Calculated properties

Formula & Case & Method & Remark & Closest C-Ta separation at the solute atom [Å] & Closest C-Rh separation at the solute atom [Å] & Bader partial charge of the C impurity atom [e] & Voronoi volume V$_V$ of solute C [Å^3] \\
\hline
C at the coincidence interface between Rh(111) and bcc Ta(110) & most stable solute site, one solute atom every 0.75 nm², 6:5 match of surface cells, rotated 19.5°, Ta strained -0.4% and -2.4% in-plane & r2SCAN meta-GGA & an idealized interface, with no sites tried inside the Ta & 2.03 & 2.35 & -1.79 & 10.1 \\